Calculated properties

La3ThON3 (space group Pm-3m) | r²SCAN | volume: 18 Å³ per atom
Ni3CdN (space group Pm-3m) | PBE | density: 8.76 g/cm³ | energy above competing phases: -47 meV/atom | cohesive energy: 4.12 eV/atom | states at Fermi level: 0.60 per eV per atom
AcPt2Si2 (space group P4/nmm), (112) surface | RPBE | adsorption energy of H by RPBE: -0.39 eV
LaTi2Rh2 (space group P4/nmm, No. 129) | r²SCAN | formation energy: -0.7 eV per atom
Al11Ga25N36:C | VASP (PBE+U) | level above the valence edge: 1.098 eV | DLTS peak temperature: 511 K | luminescence energy: 2.39 eV | radiative electron capture coefficient: 0.422 10⁻¹³ cm³/s
Ba2RhTaO6 (space group P-3m1, No. 164) | r²SCAN | volume: 15 Å³ per atom
AcCu (space group Pnma, No. 62) | r²SCAN | formation energy: -0.1 eV per atom
RbKAl2Ge2 (space group P-3m1, No. 164) | r²SCAN | formation energy: -0.2 eV per atom
ZrNF (zirconium nitride fluoride) (space group Pmmn, No. 59) | r²SCAN | volume: 13 Å³ per atom
GaP with 33% GaAs, doped with 10^17.5 cm⁻³ Be, grown at 900 °C with anion share 0.5 | Our DFT code (r2SCAN) | log10 of the holes per cm³: 17.45 | log10 of the solubility per cm³: 20.36 | supersaturation: -1.23 eV
Pb2LaO3I (space group P21/m), (001) surface | HSE06, with the vacuum from r2SCAN+rVV10 | ionisation energy by HSE06 at the most stable face: 4.51 eV | electron affinity by HSE06: 1.61 eV
KNaCaH4 (space group P4/nmm, No. 129) | r²SCAN | net magnetic moment: 0.0 μB per atom